Calculated properties

Formula	System	Theory	r(Ti···I) of the scissile bond in the transition structure [angstrom]	TS imaginary mode frequency with a frozen slab (absolute value) [cm-1]	Transition-state net Bader charge of the adsorbate [e]	Zero-point energy contribution to the forward activation barrier [eV]
reaction TiI* → Ti* + I* on Al-terminated γ-TiAl(110) precovered with 17.5 Al per nm²	1.37 nm² cell	rev-vdW-DF2	4.14	26	-0.07	-0.01